According to DFT (PBEsol), Cl migration along the Σ5 (210)[001] symmetric tilt grain boundary in fcc Ag (remark: the same calculation in r2SCAN missed its lab check) has a migration energy of the Cl–vacancy pair on Ag sites along [001] of 0.45 eV, a migration energy of the Cl–vacancy pair on Ag sites along [1-20] of 0.62 eV and a Cl interstitial/interstitialcy migration energy, [001] direction of 0.28 eV.